Calculated properties

compound	system	theory	remark	lowest temperature of the ALD window (scanned from 50 to 400 °C) [°C]
Rh thermal ALD process Rh(CH₂CHCH₂)(CO)₂/NH₃/H₂ on Rh(111)	doses: 10 Pa for 2 s then 100 Pa for 10 s then 100 Pa for 10 s, with 5 s purges	a mean-field microkinetic model on RPBE//rev-vdW-DF2 (worse than guessing on published processes)	this model missed its lab check; the model has no sink for the precursor's carbon, so any that stays limits growth	150
thermal ALD of Ir on Ir(111) from Ir(cod)Cp, then O2, then NH3	doses: 10 Pa for 2 s then 100 Pa for 10 s then 100 Pa for 10 s, with 5 s purges, cod: 1,5-cyclooctadiene	a mean-field microkinetic model on rev-vdW-DF2 (worse than guessing on published processes)	this model missed its lab check; the model has no sink for the precursor's carbon, so any that stays limits growth; rests on which adsorbates are assumed to crowd each other; the precursor may go on decomposing, so the real window may end far lower; the film may be impure	300
thermally activated (plasma-free) ALD of TiN on TiN(100) exposing both N and Ti, half-cycles in the order Ti(C₆H₆)₂, NH₃	doses: 10 Pa for 2 s then 100 Pa for 10 s, with 5 s purges	a mean-field microkinetic model on r2SCAN+rVV10//rev-vdW-DF2 (worse than guessing on published processes)	this model missed its lab check; the model lacks some of a nitride's states, so a lack of growth may be false; growth from the precursor alone may be false; the model has no sink for the precursor's carbon, so any that stays limits growth; near this end, the lack of growth may be false, as a ligand can't leave in the model	300
thermal Mo ALD on Mo(111) using sequential pulses of CpMo(CO)2(NO), O₂ and H₂	doses: 10 Pa for 2 s then 100 Pa for 10 s then 100 Pa for 10 s, with 5 s purges	a mean-field microkinetic model on rev-vdW-DF2 (worse than guessing on published processes)	this model missed its lab check; the precursor already loosens a ligand as it lands; the model has no sink for the precursor's carbon, so any that stays limits growth; saturation is unsure, as dense layers rebuild the surface; rests on which adsorbates are assumed to crowd each other; the precursor may go on decomposing, so the real window may end far lower; the film may be impure	325